r2SCAN predicts that grain boundary diffusion of Au along the Σ5 (210)[001] symmetric tilt grain boundary in fcc Rh (remark: this method missed its lab check) has an energy of substitutional Au relative to the lowest-energy Au configuration there of 0.00 eV, an energy of the Au–vacancy complex on Rh sites above the most stable Au configuration there of 1.04 eV and a relative stability of the Au interstitial/interstitialcy (energy above the lowest-energy Au state there) of 1.21 eV.